DFT results

crystal  symmetry  system  method  remark  result  experiment
NaPd₅Si₂  Immm  (100) slab  r2SCAN  -  surface energy 1.23 J/m2  -
MgMnTi₂O₆  R3  transition: Néel  HSE06 fit to orders  -  Curie-Weiss temperature by the fit to orders in HSE06 -23 K  -
orthorhombic perovskite gadolinium orthogallate  -  -  r2SCAN  -  volume 11.3 Å³/atom  -
Fe3Co4Ge  P4/mmm  -  r2SCAN  -  shear modulus 111 GPa; Young's modulus 281 GPa  -
Janus SnSeS  P3m1  -  r2SCAN+rVV10  -  bulk modulus 34 GPa  -
Mn3Nb6O11  P-3m1  -  r2SCAN+U  -  bulk modulus 195 GPa  -
CsPr(TeO3)2  P-3m1  -  r2SCAN+rVV10  4f moments left out  magnetic moment 0.00 μB/atom  -
γ-indium sesquiselenide  -  -  DD-RSH-CAM with spin-orbit coupling  -  calculated band gap 2.24 eV  band gap = 1.81 eV (γ)